Calculated properties

WC predicts that Ti₃Cr₃Si₂ (R32) (remark: doubtful: it includes the strain energy of another functional's geometry) has an energy of mixing from Ti3Si and Cr3Si in the Pm-3n structure of 36.10 meV/atom.